Calculated properties

AlSc (space group Pm3̄m), Pt at the Al position (Pt_Al)
functional: r²SCAN
Pt Bader charge: -2.45 e
magnetic moment on the Pt atom: 0 μB
trace of the relaxation volume tensor: -2.5 Å3
nearest Pt–Sc separation: 2.87 angstrom
nearest Pt–Al separation: 3.39 angstrom

clean Pt(111), surface Pt atom (bonded to 9 Pt, and to Ta of the adsorbate; 0.1 Å above the adsorbate-free surface's top heavy atom; one of 2 alike) beside the adsorbed product of the step TaCl5 → TaCl4* + Cl*, coverage 0.94 per nm²
functional: r2SCAN on r2SCAN+rVV10 geometries
remark: the program warned about the relaxation's electronic state; the product may have lower forms
Q_Bader of Pt (ground state): -0.24 e
Q_Bader of Pt (final state, incl. core-hole charge): -0.15 e

bare, unpassivated (1̄11) surface of the monoclinic polymorph of HfO₂, Pt atom (bonded to 8 C) of intact adsorbed Pt(MeCp)Me3, coverage 0.76 per nm²
functional: r2SCAN on r2SCAN+rVV10 geometries
Q_Bader of Pt (ground state): 0.50 e
Q_Bader of Pt (final state, incl. core-hole charge): 0.46 e
extra electrons in the adsorbate's Bader volumes with the core hole relative to the ground state (overestimate of charge transfer): 0.12

Ru(0001) surface with a 1/4 ML p(2×2) oxygen adlayer in hcp hollow sites, Pt atom (bonded to 4 C, and to 3 Ru of the surface) of intact adsorbed Pt(MeCp)Me3, coverage 0.99 per nm²
functional: r2SCAN on r2SCAN+rVV10 geometries
remark: partly dissociated, with a bond stretched by over 18%
Q_Bader of Pt (ground state): 0.23 e
Q_Bader of Pt (final state, incl. core-hole charge): 0.17 e
extra electrons in the adsorbate's Bader volumes with the core hole relative to the ground state (overestimate of charge transfer): 0.98